{"compound": "clean Si(001)-2×1 terminated by a monolayer of Sb", "system": "neutral Te atom on Si's site, 2.36 nm² cell", "method": "rev-vdW-DF2//r2SCAN+rVV10", "remark": "r2SCAN+rVV10 missed its lab check; includes a rearrangement of the surface", "segregation energy from layer 9 to layer 3 (beneath a dimer row), negative if favorable [eV]": -0.27, "segregation energy from layer 9 to layer 4 (between dimer rows), negative if favorable [eV]": -0.12}